Si-Si bond cleavage in SiH2(NH2)-SiH3 by HF in aqueous solution (Si-rich SiN_x cluster model), 3 added explicit waters, c(etchant) = 1 mol/L, along the associative path; r2SCAN-D4/SMD//B3LYP-D4 (remark: this method missed its lab check); relative free energy of the product complex (PC) at 25 °C, with the sum of the isolated reactants set to zero: -137.2 kJ mol⁻¹
surface reaction Ti(CH3)Cl3* → Ti(CH2)Cl3* + H* on the silicon-terminated (111) face of C54-phase TiSi2 at an initial N(CH3)2 coverage of 3.7 per nm², lateral cell area: 1.36 nm²; optB88-vdW//rev-vdW-DF2 (remark: the same calculation in rev-vdW-DF2 missed its lab check on clean surfaces' barriers; the barrier may be far too high, as the path may not begin at the reactant's lowest pose); reaction barrier measured from the adsorbed reactant: 1.42 eV; transition-state level on the energy profile, with the gas-phase reactant as zero: 0.68 eV
non-crystalline In-Ga oxide of metal composition In:Ga = 2:1, O atom (bonded to 3 In and 1 Ga; 3.54 Å from the defect) at interstitial H (charge -1; as a hydroxyl; nearest metals Ga at 2.4 Å, In at 2.5 Å, In at 2.6 Å, In at 2.6 Å and In at 2.9 Å); LAK on r2SCAN geometries (remark: such values missed their lab check; a learned potential made the glass; it may ionize in a larger cell; metals trap two of the electrons, and in HSE06 such forms are almost never as stable as charge +1); ¹⁷O C_Q: 2.93 MHz
hydroxylated monoclinic-phase ZrO2(-111) slab with 2.3 on-top OH, 2.3 bridging OH and 2.3 H2O per nm², reaction O-H* + Ti(NMe2)4 → O-Ti(NMe2)3* + HNMe2 (first ligand exchange), lateral cell area of 1.33 nm²; r2SCAN+rVV10; R(H-N) in the transition-state geometry, new bond: 1.27 Å; R(Ti-O) in the transition-state geometry, new bond: 3.39 Å; R(O-H) in the transition-state geometry, bond broken: 1.22 Å; R(Ti-N) in the transition-state geometry, bond broken: 2.06 Å; lower limit of the transition-state imaginary frequency: 543 1/cm
Zn5 cluster on Ta(110), adsorbed without reacting with the surface; RPBE (remark: the same calculation in r2SCAN+rVV10 missed its lab check); E(heaped or upright) − E(flat-lying): 0.42 eV
α-cristobalite SiO2(101) with a single-silanol density of 4.9 nm⁻², band of the C-C stretch of CH3 bonded to C (mixed with the rock of CH3 bonded to C; the higher in wavenumber of 2 such; one mode per cell) at the reacting site before the step O-Hf(NEtMe)(OH)2* + H2O → O-Hf(OH)3* + HNEtMe (earlier: Hf(NEtMe)4 binds at O-H and loses NEtMe as HNEtMe, then H2O replaces the grafted group's NEtMe with OH, releasing HNEtMe (twice)), A_cell = 1.6 nm²; DFT (PBEsol) (remark: not checked against measurements); IR intensity per cell with the field normal to the surface: 0.6 km/mol
amorphous InGaZnO4 (cooled at 3 K/ps), H atom (neighbours In at 1.76 Å (which has 4 O); nearest O at 2.60 and 2.62 Å) at an O vacancy holding two H (charge 0; as two H on metals; the missing O was bonded to 2 In and 2 Zn; nearest metals In at 2.0 Å, Zn at 2.0 Å, Zn at 2.2 Å, In at 2.7 Å and Ga at 3.3 Å); HSE06 on r2SCAN geometries (remark: such values missed their lab check, which had only other elements; a learned potential made the glass); C_Q(²H): 0.052 MHz; EFG tensor asymmetry: 0.23
adsorbed HCOOH on the rhodium (211) surface already bearing 1.7 methylcyclopentadienyl groups per square nanometer, lateral cell area: 1.78 nm²; optB88-vdW//rev-vdW-DF2 (remark: the same calculation in rev-vdW-DF2 missed its lab check on clean surfaces; the layer has a lower arrangement that the search missed); adsorption energy ΔE_ads (exothermic negative): -1.08 eV
Ni_Mo in Mo(111) (site depth 0.7 Å); BEEF-vdW on rescaled rev-vdW-DF2 geometries (remark: the same calculation in rev-vdW-DF2 missed its lab check on pure metals); ΔE_subst with ferromagnetic Ni(s) as source and Mo(s) as sink: -0.06 eV; energy change on moving the impurity to this site from an equivalent site 5.2 Å below the surface: -1.06 eV
boron diffusion along the (11-21)[1-100] symmetric tilt grain boundary in hexagonal close-packed ruthenium; RPBE (remark: the same calculation in r2SCAN missed its lab check); activation energy for diffusion along [1-100] (including any defect formation energy): 1.07 eV; activation energy for diffusion along [11-2-6] (including any defect formation energy): 1.26 eV; activation energy difference relative to bulk diffusion, along the easiest direction: -0.59 eV; activation energy in the easiest direction minus the bulk value, plus the segregation energy: -0.91 eV
cubic GaAs, complex of a substitutional zinc impurity at the gallium site and a substitutional silicon impurity at the arsenic site, charge -1, spin 1/2, about C3v symmetry, nucleus: As with 4 Ga at 2.45 to 2.48 Å, 3.95 Å from the atom with the most spin, mean of 3 alike; DD-PBE0 on HSE06 geometries; local spin population from Voronoi analysis: 0.041 electrons
single Nb adatom at a close-packed step of Ir(100); transition-state theory on PBEsol with r2SCAN+rVV10's prefactor (remark: the same calculation in r2SCAN+rVV10 missed its lab check on barriers; the prefactor is assumed, and may be tenfold off); step-down rate per path via exchange with a step-edge atom at 25 °C: 4.8e-11 s⁻¹; step-down rate per path via exchange with a step-edge atom at 100 °C: 1.8e-06 s⁻¹; step-down rate per path via exchange with a step-edge atom at 250 °C: 0.30 s⁻¹; step-down rate per path via exchange with a step-edge atom at 400 °C: 230 s⁻¹
hexagonal TaSi2 in P6_222, Y in solid solution, chemical potentials bounded by the elemental phases or spontaneous vacancy formation, competing compounds not considered; optB86b-vdW on r2SCAN geometries (remark: the same calculation in r2SCAN missed its lab check; this route is in doubt); equilibrium Ea for Ta-vacancy-assisted diffusion from the ground-state site, Ta-rich: 8.45 eV; equilibrium activation energy Q for diffusion via Ta vacancies in the Si-rich limit, measured from its lowest-energy site: 7.09 eV
polar orthorhombic (Pca21) ZrO2 with Sn on 6.25% of the cation sites, (111) film at 0% biaxial strain, one quasi-random Zr30Sn2O64 cell; r2SCAN meta-GGA (remark: not checked against measurements); lattice parameter a: 5.300 Å; b: 5.063 Å; lattice parameter c: 5.095 Å
a parallel bilayer of CdI2-type ZnCl2 sliding from AbC AbC to AbC BcA stacking, sites lettered from the bottom, anions in capitals; r2SCAN+rVV10 (remark: not checked against measurements; rough, as the fitted sliding curve is poor; the shear stress is rough); peak interlayer shear stress (out of AbC BcA stacking): 232 MPa
perovskite SrTiO3 with 1 In for Ti and 1 Nb for Ti in 8 formula units, lowest arrangement found, stress-free, space group P1, pseudocubic axes a ≤ b ≤ c; r2SCAN+rVV10 (remark: not checked against measurements; the cell is polar, so this may be a frozen ferroelectric's response; omits the quantum motion that keeps real SrTiO3 non-polar; includes local shifts around the defects); polarization estimated from nominal ionic charges: 13.4 μC cm⁻²
perfect face-centred cubic Cu, pulled perpendicular to (001) at 0 K, transverse strains and shear held at zero, in the smallest cell, which rules out slip; RPBE (remark: not checked against measurements); σ_ideal (peak normal tensile stress): 20.5 GPa
Si36F8O68 model of FSG (SiOF) containing 7 atom % F, reaction Si-O + H2S → Si-SH + H-O of one molecule with one Si-O bond, in the reactant complex for cleavage of one typical Si–O bond (length 1.62 Å, Si–O–Si angle 142°, Si center bound to 4 O, departing O to 2 Si); r2SCAN+rVV10 (remark: the glass is a bond-switching model); Si(attacked)–O(leaving) distance: 1.62 Å; d(Si–S) between the attacked atom and the S from the molecule: 5.68 Å; distance between the attacking molecule's sulfur and the transferring hydrogen: 1.34 Å; distance between the leaving O and the transferred H: 6.43 Å
gaseous Y(iPr-fmd), name: (N,N'-diisopropylformamidinato)yttrium; binary-encounter-Bethe (BEB) theory on G0W0 levels//ωB97X-D3(BJ) (remark: not checked against measurements); peak total electron-impact ionisation cross-section: 31.0 Å²; energy of the electron-impact ionisation cross-section maximum: 66 eV
non-crystalline In-Zn oxide of metal composition In:Zn = 1:2, Zn atom (neighbours O at 1.96, 1.97, 2.02 and 2.37 Å; H at 1.64 Å; nearest metal In at 2.97 Å; 1.64 Å from the defect) at interstitial H (charge -1; as H on metal; nearest metals Zn at 1.6 Å, In at 1.8 Å, Zn at 2.3 Å, Zn at 3.3 Å and In at 3.4 Å); HSE06 ΔSCF on r2SCAN geometries (remark: not checked against measurements; a learned potential made the glass; usually not the lowest form at this charge; without the cell's charged background, about 0.2 eV higher per unit of positive charge); Zn 2p core-level binding energy shift relative to the Zn average in the defect-free film: -0.04 eV
amorphous Ta2O5 capacitor with TiN(001) electrodes and 5.2 excess O atoms per nm², Ta atom (bonded to 6 O at 1.87 to 2.18 Å; bonded to the added O; 3.2 Å into the amorphous Ta2O5 from the electrode's outer plane) at interstitial O (1.8 Å into the amorphous Ta2O5 from the electrode's outer plane) in a stack; r2SCAN ΔSCF (remark: atoms' shifts narrowly missed their lab check; one small model of the interface; includes a wider rearrangement of the stack; a final state screened by an electron from the metal, up to 1 eV under the poorly screened one; the oxide's binding energies are probably too high); Ta 4f chemical shift with respect to TaF5 vapour (solid's binding energy from the Fermi level, vapour's from the vacuum level): -10.17 eV
beta-Ga2O3, complex of a substitutional tin impurity at the gallium site and a substitutional lithium impurity at the gallium site, charge +1, spin 1, on the Ga site with 4 O at a mean 1.84 Å and the Ga site with 6 O at a mean 2.00 Å, about Cs symmetry, nucleus: Ga with 4 O at 1.81 to 1.89 Å, 1.89 Å from the atom with the most spin, mean of 2 alike; PBEsol on HSE06 geometries (remark: the isotropic part lacks core polarization); Fermi contact term for ⁶⁹Ga: -36.1 MHz; b(⁶⁹Ga) (axial hf term, A∥ = a + 2b): 0.70 MHz
non-crystalline Ga-Zn oxide of metal composition Ga:Zn = 5:1, Ga atom (neighbours O at 1.86, 1.87, 1.89 and 1.94 Å; nearest metal Ga at 2.86 Å; 1.79 Å from the defect) at an O vacancy with one H 2.9 Å away (charge 0; as H on metal; the missing O was bonded to 3 Ga; the metals nearest to the vacant site are Ga at 1.7 Å, Ga at 1.8 Å, Ga at 2.2 Å, Ga at 3.4 Å and Ga at 3.4 Å); r2SCAN meta-GGA (remark: a learned potential made the glass; this form is never the stable one in HSE06); s-orbital spin population in the atom's PAW sphere: 0.014 electrons; np↑ − np↓ within the atomic PAW sphere: 0.029 electrons; d-projected spin population within the atomic PAW sphere: 0.020 electrons
amorphous In-Ga-Zn oxide (In:Ga:Zn = 5:1:6), O atom (bonded to 3 In and 1 Zn; 3.13 Å from the defect) at an O vacancy holding two H (charge +2; as one H on metal and a hydroxyl; the missing O was bonded to 2 In and 1 Ga; nearest metals Ga at 1.8 Å, In at 2.3 Å, In at 2.4 Å, Zn at 3.4 Å and Zn at 3.7 Å); LAK on r2SCAN geometries (remark: such values missed their lab check; a learned potential made the glass); ¹⁷O C_Q: -2.51 MHz